DFT results

r2SCAN+rVV10 gives the reaction [C4H9S]* + Si(NCO)4 → NCO* + [C4H9S]Si(NCO)3 at a full inhibitor layer of butanethiol (bound by BuSH → C4H9S* + ½ H2; 5.9 per nm²) on bare molybdenum(110) (1.54 nm² periodic slab model) a transition-state Si–S distance (reacting atoms) of 2.87 Å, a transition-state Si–N distance (reacting atoms) of 1.80 Å and a transition-state N–Mo distance (reacting atoms) of 2.16 Å.